Calculated properties

wurtzite zinc(II) oxide, point defect As_{O}, spin magnetic moments of 1 and 0 μB in charge states +4 and +3, respectively; r2SCAN (remark: it has rearranged away from the named sites; one charge is never the lowest (negative U); the same atoms are lower as another defect; an unsure charge correction; one charge would lose its carrier to a band; this method missed its lab check); (4+/3+) CTL above the VBM: -0.35 eV; (4+/3+) CTL below the CBM: 1.61 eV
clean InN(000-1) with a 2×2 In-adatom reconstruction, reaction NH3(g) → NH2* + H* (dissociative adsorption; NH2 goes to the In adatom and H to the N rest atom) at an adatom and the nearest rest atom (bare In and bare N), 1.30 nm² surface cell; HSE06-D3(BJ)//r2SCAN+rVV10 (remark: r2SCAN+rVV10 missed its lab check on barriers); Ea from the adsorbed state: 0.17 eV; transition-state energy relative to the separated reactants: -1.03 eV; reverse activation barrier Ea(rev): 1.63 eV
Pd2Si (P-62m), Mg migration by the vacancy mechanism, on Pd's site, paired with a vacancy of Pd; optB86b-vdW on r2SCAN geometries (remark: not checked against measurements; the whole cell distorts, so it may depend on the cell's size; activation energies built on it missed their lab check); in-plane migration barrier, (001) plane: 1.35 eV; upper bound on the barrier to 3D long-range migration, Em: 1.56 eV; energy of the highest solute–vacancy exchange transition state above the lowest-energy solute–vacancy pair: 0.64 eV
Nb cluster with 3 atoms on θ-TaN(0001), the next N sites being fully occupied by NH, lowest-energy geometry found, no chemical reaction with the support; r2SCAN+rVV10 (remark: this method missed its lab check; rests on an intact structure that is metastable against reacting with the surface; the program warned about an electronic state; the slab's magnetism may be an artefact; an idealized termination); binding energy per atom relative to isolated adatoms (positive = bound): -0.52 eV; detachment energy of one atom to an isolated adatom: -0.98 eV; energy per atom relative to the bulk metal: 2.15 eV; per-atom atomization energy of the supported cluster, to free atoms and the bare surface: 4.61 eV
missing oxygen atom near the interface of o-HfO2(100) on a-SiO2, 3.0 Å on the HfO2 (orthorhombic) side of interface 2, site bonded to 4 hafnium atoms; HSE06 (remark: one site in one model; a metastable level; the defect moves or rebonds away from this site; a nearby site is lower; a lower state of another sort isn't counted; this method missed its lab check); (+2/+1) charge transition level above the VBM of orthorhombic HfO2: 4.57 eV; (+2/+1) charge transition level relative to the o-HfO2 CBM, measured downward: 1.46 eV; (+2/+1) charge transition level above the VBM of amorphous SiO2: 4.98 eV; trap depth below the conduction band of amorphous SiO2, +2/+1 transition: 2.49 eV
α-cristobalite SiO2(101) with 4.9 Q3 silanols per nm², etch step (*O)3Si(OH) + HF(g) + NH3(g) → (*O)3SiF + H2O(g) + NH3(g) (HF replacing OH, with NH3 as the proton's relay), 1.63 nm² surface cell; ωB97M-V//r2SCAN+rVV10 with a CCSD(T) cluster correction (remark: not checked against measurements); reaction energy from the separated reactants to the separated products: -0.33 eV; reaction energy with products still adsorbed, relative to the separated reactants: -1.27 eV; energy required to desorb both product molecules into the gas phase: 0.94 eV
ZB gallium(III) arsenide, point defect Pd_{Ga}, charge -1, spin 1, about C3v symmetry, nucleus: As with 4 Ga at 2.45 to 2.47 Å, 6.18 Å from the atom with the most spin, mean of 6 alike; PBEsol on HSE06 geometries (remark: the ground state is unsure; sensitive to the k-mesh); N↑ − N↓ in the atom's Voronoi cell: 0.035 electrons
amorphous InGaZnO4 with a surface OH concentration of 6.9 per nm², reaction O-SnBr3* + H2O → O-SnBr2(OH)* + HBr (co-reactant's ligand exchange; following O-H* + SnBr4 → O-SnBr3* + HBr; the grafted Sn is bonded to three O of the surface), 1.16 nm² surface cell; r2SCAN+rVV10 (remark: one patch of a glass that a learned potential made; other bonds change too; the saddle may be that of another motion); ZPE(TS) − ZPE(adsorbed state): -0.13 eV; zero-point vibrational energy (ZPVE) correction to the TS energy, relative to the separated reactants: -0.04 eV
rutile TiO2 with 4 V for Ti and 1 Ti vacancy in 12 formula units, lowest arrangement found, stress-free, space group P1, the ideal rutile cell's axes a ≤ b, single domain at 0 K and fixed strain; LDA (remark: the same calculation in r2SCAN+rVV10 missed its lab check; the cell is polar, so this may be a frozen ferroelectric's response; undoped rutile TiO2 comes out much too soft); large-signal εr (E ∥ c, ±1 MV/cm): 122; induced polarization P_ind at E = 1 MV/cm (along c, stiffer polarity): 10.58 μC/cm²; stored energy density U for a 1 MV/cm field in the less polarizable sense of the c axis: 5.20 J/cm³; P_ind (1 MV/cm, c axis, softer polarity): 10.80 μC/cm²; energy storage density at 1 MV/cm in the softer direction along the c axis: 5.36 J/cm³
isolated Mn adatom on Ta(110) under 3% biaxial compressive strain; transition-state theory on r2SCAN+rVV10 (remark: not checked against measurements); Γ_hop per path in the easiest direction at 25 °C: 3.9e+08 s⁻¹; Γ_hop per path in the easiest direction at 100 °C: 2.2e+09 s⁻¹; Γ_hop per path in the easiest direction at 250 °C: 1.7e+10 s⁻¹; Γ_hop per path in the easiest direction at 400 °C: 5e+10 s⁻¹
elementary step Al(CH3)2Cl* + RuCl4* → Al(CH3)2Cl2* + RuCl3* on Al/Ru-terminated RuAl(110); optB88-vdW//rev-vdW-DF2 (remark: this method puts whole depositions too far uphill; a bond is so stretched that an adsorbate may be little more than its pieces); reaction energy for separately adsorbed reactants and products: 0.72 eV
amorphous InGaZnO_x (In/Ga/Zn molar ratio 1/4/1), O atom (bonded to 2 Ga and 1 Zn; 3.35 Å from the defect) at an O vacancy (charge 0; the missing O was bonded to 1 In, 2 Ga and 1 Zn; nearest metals Ga at 1.5 Å, Zn at 1.7 Å, Ga at 2.3 Å, In at 2.3 Å and Ga at 3.5 Å); HSE06 on r2SCAN geometries (remark: such values missed their lab check; a learned potential made the glass); ¹⁷O quadrupole coupling C_Q (eQV_zz/h): 4.50 MHz
initially bare tetragonal SrTiO3(001), SrO-ended, after replacing 7.4 O per nm² by S, 1.21 nm² surface cell; HSE06//r2SCAN+rVV10 (remark: a rebuilt layer, which a real surface needn't reach); vacuum-level shift ΔE_vac from the unmodified surface, with the slab-interior potential as reference: 3.01 eV
gaseous LaCp2Br, name: bromobis(cyclopentadienyl)lanthanum; G0W0@ωB97X-D3(BJ)//ωB97X-D3(BJ) (remark: not checked against measurements); binding energy of the occupied level numbered 1 from the HOMO, degenerate sets counted once: 8.5 eV; binding energy of the occupied level numbered 2 from the HOMO, degenerate sets counted once: 8.7 eV; binding energy of the occupied level numbered 3 from the HOMO, degenerate sets counted once: 8.9 eV; binding energy of the occupied level numbered 4 from the HOMO, degenerate sets counted once: 9.2 eV; binding energy of the occupied level numbered 5 from the HOMO, degenerate sets counted once: 9.7 eV; binding energy of the occupied level numbered 6 from the HOMO, degenerate sets counted once: 10.1 eV
short-circuited NiSi2(001)/HfO2(001)/NiSi2(001) capacitor with a ferroelectric Pca2_1 film and Si-terminated electrodes, 8-cation-plane slab, NiSi2 in the fluorite structure epitaxially strained to the slab, atomically abrupt contacts, no domain walls, zero of polarization at cubic fluorite; PBEsol in Quantum ESPRESSO on r2SCAN+rVV10 geometries (remark: not checked against measurements; the electrode is strained by up to 6.7%; an electrode reconstructed); electric field across the film thickness (negative when opposing the polarisation): -0.6 MV/cm
reaction of H2O with Ge(OH)3(NHGeF3) in water to give Ge(OH)3(NH2) and GeF3(OH), 1 molar in pure water, molecules treated as undissociated, explicit solvent omitted; PBE0-D3(BJ)/SMD//B3LYP-D4 (remark: checked against only a few measurements); free energy of reaction ΔGr (T = 25 °C): -5.9 kJ/mol